Computed values

TaWS4 (R3m), neutral Ta-on-W antisite, 24-atom cell, from the pure elements by r2SCAN+D3(BJ) → ΔE_f -0.93 eV
WTi2VC4 (R3m) by DFT (r2SCAN) → V/N 9.9 A^3/atom
BaRu2BP (I4mm, tetragonal), neutral vacancy on the B sublattice (VB), 25-atom supercell, elemental reference states by PET-OMAD-S (machine-learned potential) → ΔE_f 2.97 eV
Pt3Se4Te2, substitutional vanadium on the Pt site (next to 3 Se and 3 Te) in a sheet, substitution level 1/9 by PBEsol+SOC (remark: doubtful) → conduction band minimum below the vacuum level 4.67 eV
Mg4In3Cd (P4/mmm, tetragonal) by DFT (PBEsol) → V/N 22.0 A^3/atom
Al12Si (001) (Im-3, cubic), slab thickness = 3.8 Å by DFT (PBEsol) → calculated band gap 0.00 eV
Pt2NiAg (R-3m) by DFT (PBEsol) → net magnetic moment μ 0.27 μ_B/atom
K2MgZrS4 (P2/m, monoclinic) by PET-MAD-S 1.6 (machine-learned potential) → V/N 23.0 A^3/atom
Hf6NiSe2 (P-62m), (10-10) surface, 19.0 Å film by r2SCAN-L (remark: doubtful: it includes the strain energy of another functional's geometry) → surface energy per unit area 1.20 J m-2
BaZnOS (11-20) (P3m1, trigonal), slab thickness = 8.0 Å by DFT (r2SCAN) → E_vac − E_VBM 4.54 eV
HfTaFe4 (F-43m, cubic), substitutional Zn on the Fe site (ZnFe), substitution level 1/16 by DFT (PBEsol) (remark: doubtful) → net spin magnetisation per cell 20.14 Bohr magnetons
In6P2AsSb3 (Pmm2), neutral Sb vacancy (site 3 of 3), 24-atom cell, from the pure elements by MACE-MPA-0 (machine-learned potential) → ΔE_f 1.56 eV
IrRh5Pt4 (P4/mmm, tetragonal) by DFT (PBEsol) → c33 440.0 GPa, c44 167.8 GPa, Poisson's ratio (Voigt–Reuss–Hill average) 0.298
Bi3GaO6 (P21/c, monoclinic) by SevenNet-l3i5 (machine-learned potential) → incompressibility 121 GPa
In3Al2As4Sb (010) (Imm2, orthorhombic), slab thickness = 6.4 Å by hybrid DFT (HSE06) → E_vac − E_VBM 5.04 eV
ZrW2Cr2MoN6 (P312, trigonal) by MACE-MPA-0 (machine-learned potential) → V/N 9.9 A^3/atom